Fe8Ga2AlZn (P-1) by r²SCAN → Zn–neighbour distance averaged over the 14 closest atoms 2.672 Å
La6Al3ZnCd2 (No. 65) by r²SCAN → Zn–neighbour distance averaged over the 14 closest atoms 3.571 Å